Computed values

r2SCAN+rVV10 on rev-vdW-DF2 geometries predicts that an ordered monolayer of the thiol C8H18S (R-SH → RS* + H*, R = octyl, H* on a surface anion) on bare tetragonal SrTiO3(001), SrO-ended (3.3 molecules per nm², 1 per cell) (remark: this kind of calculation missed its lab check; such changes were mostly too negative) has a ΔWF upon coating (vacuum-level offset, band bending not included) of 2.59 eV. rev-vdW-DF2 predicts that an ordered monolayer of the carboxylic acid C5H10O2 (R-COOH → RCOO* + ½ H2, R = butyl) on bare Al(111) (4.15 molecules per nm², 2 per cell) (remark: this kind of calculation missed its lab check; such changes were mostly too negative; a thicker slab binds a little more weakly) has an overlayer-induced change in work function ΔW of -1.63 eV. rev-vdW-DF2 predicts that an ordered monolayer of the phosphonic acid C12H27O3P (R-PO(OH)2 → RPO3H* + H*, R = dodecyl, H* on a surface anion) on clean rutile SnO<sub>2</sub>(110) (molecular coverage 2.33 nm⁻², 1 per periodic cell) (remark: this kind of calculation missed its lab check; sensitive to the slab's thickness; such changes were mostly too negative; protons moved, so the layer isn't quite the equation's product) has a ΔWF upon coating (vacuum-level offset, band bending not included) of -1.25 eV. BEEF-vdW on rev-vdW-DF2 geometries predicts that an ordered monolayer of the phosphonic acid C6H6F9O3P (R-PO(OH)2 → RPO3H* + H*, R = 1H,1H,2H,2H-perfluorohexyl, H* on a surface anion) on bare rutile TiO2(110) (2.61 molecules per nm², 1 per cell) (remark: this kind of calculation missed its lab check; sensitive to the slab's thickness; such changes were mostly too negative) has a ΔWF upon coating (vacuum-level offset, band bending not included) of 0.29 eV.